First-principles data

beta-lead dioxide (P4_2/mnm, #136), under biaxial strain of +1.5% in the (110) plane by SG4 → calculated E_g 0.00 eV [lab value: unstrained PbO2 (β, P42/mnm): optical gap = 1.7 eV]
sodium hydrogen selenide (Cc, #9) by r2SCAN → calculated E_g 3.15 eV
ordered Mg0.5Cd0.5O (I-42d, #122) by LDA → calculated E_g 1.18 eV
SnCaS2 (P4/mmm, #123), +3% (001) biaxial strain, out-of-plane dimension fixed by LDA → calculated E_g 0.00 eV
barium metaplumbate (R-3, #148) by r2SCAN → calculated E_g 1.90 eV
B1 yttrium nitride by HSE06 → calculated E_g 1.08 eV [lab value: band gap = 1.5 eV]
MgHg4Se4Te (Imm2, #44) by HSE06 → calculated E_g 0.34 eV
ZnCuSr2O4 (P4/mmm, #123) by r2SCAN → calculated E_g 0.00 eV
TeS (P6_3/mmc, #194) by r2SCAN → calculated E_g 0.00 eV
Ga4GeSb2Te (I-42m) by HSE06 → calculated E_g 0.78 eV
Al2PbS4 (I422, #97) by GW (G0W0@HSE06) → calculated E_g 3.19 eV
CaNiF6 (R-3), +4.5% uniaxial strain along [1-100] by DD-r²SCANH → calculated E_g 6.71 eV
gold, uniaxially strained by +1.5% along [001] by r2SCAN → calculated E_g 0.00 eV [lab value: unstrained Au (Fm-3m): band gap = 0 eV (a metal, no gap)]
CuIn (P6_3/mmc, #194) by LDA → calculated E_g 0.00 eV
RuNbP (F-43m, #216) by HSE06 → calculated E_g 0.95 eV
L21 AlNi2V by BLYP → calculated E_g 0.00 eV [lab value: band gap = 0 eV (Heusler, a metal, no gap)]